Computed values

## Yb-doped layered hexagonal GaN (16.7% of cation sites, layers held flat), stress-free, one quasi-random Ga40Yb8N48 cell
HSE06 on r²SCAN+rVV10 geometries results
remark: this method missed its lab check; 4f levels left out
computed band gap (counting any defect levels): 2.39 eV